Simulation summary

r2SCAN+rVV10 predicts that Rb2Tl8S5 (C2/m) has a calculated band gap of 1.14 eV.